| crystal | symmetry | system | theory | remark | result | lab value |
|---|---|---|---|---|---|---|
| Pb3SnS4 | Pmm2 | +1.2% uniaxial strain along [010] | rev-vdW-DF2 | - | average volume per atom 26.2 Å³ per atom | - |
| Ti6N6TeS2 | P-31m | - | HSE06 | without LO-TO splitting | highest Γ-point phonon frequency 691 cm-1 | - |
| orthorhombic C4H6I2N2Zn | Cmcm | at 2 GPa | r2SCAN+D3(BJ) | - | theoretical energy band gap 4.00 eV | - |
| monoclinic C6Cl2N2S4 | P2_1/c | at 8 GPa | mBEEF | - | theoretical E_g^dir 0.745 eV | - |
| monoclinic BaAu2SiS3Se | C2 | C2-type order, 40% pairs of dissimilar atoms | r²SCAN | - | average volume per atom 25.5 Å³ per atom | - |
| cubic MoMnIrGe | F-43m | - | OFR2 | doubtful | near-Fermi-level density of states (DOS, window half-width ≈ 0.2 eV) 0.312 states/eV per atom; mean Fermi velocity ⟨v_F⟩ 3.487 10⁵ m/s; spin polarization near E_F 56.43 %; highest spin moment of any atom 2.743 Bohr magnetons | - |
| rhombohedral Zr8SiC3 | R-3m | at the lattice parameters of Ti8SiC3 | r2SCAN+rVV10 | - | theoretical energy band gap 0.00 eV | - |
| PbBiSbTe4 | P21/m | - | rev-vdW-DF2 | - | average volume per atom 34.0 Å³ per atom | - |
| monoclinic Ba2Zn2Sn | C2/c | - | PBEsol | - | average volume per atom 29.1 Å³ per atom | - |
| NiAg2Al3 | P3m1 | - | MACE-MPA-0 (machine-learned potential) | - | G_VRH 29.42 GPa; aggregate Young's modulus Y (VRH) 79.56 GPa; elastic constant C11 127.3 GPa; elastic constant C12 71.32 GPa; elastic constant C13 63.87 GPa; elastic constant C33 156.5 GPa | - |
| Pb2CdBeTe4 | P3m1 | - | HSE06 | - | CBM effective mass 0.54 m₀ | - |
| tetragonal Ti2Fe2Rh2GaAl | P-4m2 | - | HSE06 | - | theoretical E_g^dir 1.128 eV; hole effective mass (harmonic mean over directions) 0.371 m₀ | - |
| trigonal TiVSn2S8 | P-3m1 | (0001) plane strained biaxially by -2.4% | HLE17 | - | near-Fermi-level density of states (DOS, window half-width ≈ 0.4 eV) 0.232 states/eV per atom; spin polarization near E_F 71.25 %; highest spin moment of any atom 1.869 Bohr magnetons | - |
| orthorhombic Hg2Cd3Se4Te | Imm2 | (100) plane strained biaxially by +2% | HSE12 | - | theoretical E_g^dir 0.762 eV | - |
| orthorhombic Nb3V | Cmcm | [001] axis strained uniaxially by -3% | SevenNet-0 (machine-learned potential) | - | average volume per atom 17.3 Å³ per atom | - |
| N | P42/mnm | at 4 GPa | TASK | - | hole effective mass (harmonic mean over directions) 3.352 m₀ | - |
| bcc iron | Im-3m | [111] axis strained uniaxially by -0.8% | PET-OMat-S (machine-learned potential) | - | energy relative to the unstrained structure 0.546 meV atom⁻¹; uniaxial stress σ (positive in tension) -1.959 GPa | - |
| monoclinic TaSnTeS2Se | Cm | - | r²SCAN | - | near-Fermi-level density of states (DOS, window half-width ≈ 0.4 eV) 0.316 states/eV per atom | - |
| tetragonal ZrGe2 (zirconium digermanide) | P4/nmm | - | HSE06 | - | theoretical energy band gap 0.00 eV | ZrGe2 (oC12 (ZrSi2), Cmcm): band gap 0 eV (a metal, no gap) |
| Mn3SnGe2 | P6/mmm | - | SevenNet-0 (machine-learned potential) | - | B_0 110 GPa | - |
| Cs2Hg2Se3 | C2/m | - | PET-OMAD-S (machine-learned potential) | - | ΔE_f -0.67 eV per atom | - |
| rhombohedral Co2Sb3 | R-3c | - | PBEsol+DMFT | - | highest long-lived on-site d-electron moment in the paramagnetic (PM) phase 0.152 Bohr magnetons; largest unscreened (instantaneous) d-shell local moment 1.338 Bohr magnetons; QP mass enhancement 1.259 | - |
| PF3 | Ama2 | - | rev-vdW-DF2 | - | average volume per atom 16.9 Å³ per atom | - |
| Pd4AuCuSn4 | Pm | +1.2% uniaxial strain along [010] | PET-OMat-S (machine-learned potential) | - | average volume per atom 19.6 Å³ per atom | - |